First-principles data

Compound & Case & Method & Remark & Core-level F 1s binding energy (from the vacuum level of the adsorbate-free surface, calibrated to one measured line) [eV] \\
\hline
F/a-HfO2 at 6.7 F atoms nm⁻² & surface F atom (bonded to 2 Hf, and to Ti of the adsorbate; 1.7 Å below the adsorbate-free surface's top heavy atom) beside intact adsorbed TiCl4, θ = 0.84 nm⁻² & HSE06 ΔSCF on r2SCAN+rVV10 geometries & its lab check passed, but had no case like this; one small patch, and a learned potential made the glass; the surface is metastable, as it has a lower form; a bond of the surface opens & 690.90 \\
pristine (0001) facet of β-phase Si3N4 & F atom (in F2S; bonded to S; F-S 1.54 Å) of reacted SF6 (split into F2S (on N) and 4 × F (on Si)), θ = 0.67 nm⁻² & HSE06 ΔSCF on r2SCAN+rVV10 geometries & its lab check passed, but had no case like this; the surface is metastable, as it has a lower form; other products may be lower & 693.61 \\
(0001) face of low quartz (α-SiO2), terminated by geminal silanols at 9.7 per nm² & F atom (bonded to Ti; accepting an H bond from O; one of 4 alike) of intact adsorbed TiF4, θ = 0.70 nm⁻² & HSE06 ΔSCF on r2SCAN+rVV10 geometries & its lab check passed, but had no case like this & 690.24 \\
bare (10-10) face of GaN & F atom (in F5W; bonded to W, and to Ga of the surface) of the adsorbed product of the step WF6 → WF5* + F*, θ = 1.01 nm⁻² & HSE06 ΔSCF on r2SCAN+rVV10 geometries & its lab check passed, but had no case like this; the product may have lower forms & 690.83 \\